Simulation summary

Task: estimate the DFT-HSE06 result for the (010) surface of Ti3Pt2NiSi3 (space group Imm2) (12.2 Å film) (remark: doubtful: it includes the strain energy of another functional's geometry).
Answer: E_surf 2.31 J m⁻²

Q: What does optB88-vdW give for a (110)-oriented Ti5NiGa4 surface (space group P4/mmm, tetragonal) (7.8 Å thick film) (remark: doubtful: it includes the strain energy of another functional's geometry)?
A: The E_surf is 1.69 J m⁻².

Task: estimate the PET-OMat-S (machine-learned potential) result for the (100) surface of Fe4Co3Pd (space group I4/mmm) (5.8 Å film).
Answer: E_surf 2.13 J m⁻²

Q: What does DFT-PBEsol give for the (100) surface of IrCo (space group Pnma) (9.1 Å film)?
A: The E_surf is 2.86 J m⁻².

Q: What does DFT-HSE06 give for a (001)-oriented perovskite lanthanum yttriate surface (5.8 Å thick film)?
A: The E_surf is 1.17 J m⁻².

Q: What does DFT-r2SCAN give for a (11-20)-oriented Nb4InB2P surface (space group P-6m2, hexagonal) (6.5 Å thick film)?
A: The E_surf is 2.71 J m⁻².

Task: estimate the DFT-HSE06 result for the (010) surface of Mn2TiS4 (space group C2/m) (4.9 Å film) (remark: doubtful: it includes the strain energy of another functional's geometry).
Answer: E_surf 0.75 J m⁻²

Q: What does rMS-RPBEl give for a (101)-oriented Y3ScAg2 surface (space group P4/mmm, tetragonal) (13.6 Å thick film) (remark: doubtful: it includes the strain energy of another functional's geometry)?
A: The E_surf is 1.10 J m⁻².

Q: What does DFT-PBEsol give for a (11-20)-oriented MgSc4C2S surface (space group P-6m2, hexagonal) (6.7 Å thick film)?
A: The E_surf is 1.53 J m⁻².

Task: estimate the DFT-PBEsol result for the (110) surface of MnPtCuAl (space group F-43m) (6.4 Å film).
Answer: E_surf 1.66 J m⁻²

Q: What does DFT-PBEsol give for a (001)-oriented Ir2RhAl8 surface (space group Immm, orthorhombic) (11.4 Å thick film)?
A: The E_surf is 1.84 J m⁻².

Task: estimate the HISS result for a (101)-oriented Fe5Ir surface (space group P4/mmm, tetragonal) (10.7 Å thick film) (remark: doubtful: it includes the strain energy of another functional's geometry).
Answer: E_surf 1.97 J m⁻²

Task: estimate the DFT-r2SCAN result for a (010)-oriented Sc5HfZn6 surface (space group Cmmm, orthorhombic) (14.0 Å thick film).
Answer: E_surf 1.48 J m⁻²

Task: estimate the AM05 result for the (10-10) surface of CoNiAs (space group P-62m) (10.4 Å film) (remark: doubtful: it includes the strain energy of another functional's geometry).
Answer: E_surf 1.74 J m⁻²

Q: What does optB88-vdW give for the (010) surface of Fe2P2O7 (space group C2/m) (8.0 Å film) (remark: doubtful: it includes the strain energy of another functional's geometry)?
A: The E_surf is 0.73 J m⁻².

Task: estimate the optPBE-vdW result for a (100)-oriented Hg3STe2 surface (space group Imm2, orthorhombic) (6.7 Å thick film).
Answer: E_surf 0.25 J m⁻²

Task: estimate the DFT-PBEsol result for a (001)-oriented ZrVGe surface (space group I4/mmm, tetragonal) (7.2 Å thick film).
Answer: E_surf 1.87 J m⁻²

Q: What does DFT-HSE06 give for a (010)-oriented Mg2Zn2S3Te surface (space group Cm, monoclinic) (8.0 Å thick film)?
A: The E_surf is 0.35 J m⁻².

Task: estimate the DFT-HSE06 result for a (110)-oriented Hf4MoPd surface (space group P4/mmm, tetragonal) (4.7 Å thick film) (remark: doubtful: it includes the strain energy of another functional's geometry).
Answer: E_surf 1.79 J m⁻²

Q: What does SCAN+rVV10 give for a (100)-oriented La6RuTe5 surface (space group C2/m, monoclinic) (11.0 Å thick film) (remark: doubtful: it includes the strain energy of another functional's geometry)?
A: The E_surf is 0.93 J m⁻².

Task: estimate the DFT-PBEsol result for the (11-20) surface of Ti4GaSn (space group P-6m2) (9.2 Å film).
Answer: E_surf 1.70 J m⁻²

Q: What does DFT-PBEsol give for a (100)-oriented Pt5NiGeSi2 surface (space group I-4m2, tetragonal) (3.9 Å thick film)?
A: The E_surf is 1.52 J m⁻².

Q: What does DFT-r2SCAN give for the (110) surface of ThS2 (space group Fm-3m) (11.7 Å film)?
A: The E_surf is 0.75 J m⁻².

Task: estimate the PBEsol+U result for the (110) surface of TmPd2Sn (space group Fm-3m) (4.7 Å film) (remark: doubtful: it includes the strain energy of another functional's geometry).
Answer: E_surf -0.02 J m⁻²

Q: What does DFT-PBEsol give for a (100)-oriented NbSiSb surface (space group P4/nmm, tetragonal) (5.4 Å thick film)?
A: The E_surf is 1.92 J m⁻².

Q: What does MACE-MPA-0 (machine-learned potential) give for a (001)-oriented CsHgBrI2 surface (space group P21/m, monoclinic) (8.2 Å thick film)?
A: The E_surf is 0.04 J m⁻².

Task: estimate the DFT-HSE06 result for a (010)-oriented Cu2SnTe3 surface (space group Imm2, orthorhombic) (6.4 Å thick film) (remark: doubtful: it includes the strain energy of another functional's geometry).
Answer: E_surf 0.24 J m⁻²

Task: estimate the r²SCAN+SOC result for a (100)-oriented PtTe5 surface (space group P2/m, monoclinic) (10.2 Å thick film) (remark: doubtful: it includes the strain energy of another functional's geometry).
Answer: E_surf 0.23 J m⁻²

Q: What does MACE-MPA-0 (machine-learned potential) give for a (101)-oriented Ba4SnP surface (space group P4/mmm, tetragonal) (13.7 Å thick film)?
A: The E_surf is 0.22 J m⁻².

Q: What does DFT-HSE06 give for a (001)-oriented MnAsSe surface (space group P21/c, monoclinic) (5.3 Å thick film) (remark: doubtful: it includes the strain energy of another functional's geometry)?
A: The E_surf is -0.07 J m⁻².

Task: estimate the MACE-MPA-0 (machine-learned potential) result for a (0001)-oriented Co3Ni3Cu surface (space group P63/m, hexagonal) (10.0 Å thick film).
Answer: E_surf 2.00 J m⁻²

Q: What does DFT-r2SCAN give for a (100)-oriented ScSnTe surface (space group P4/nmm, tetragonal) (10.1 Å thick film)?
A: The E_surf is 0.80 J m⁻².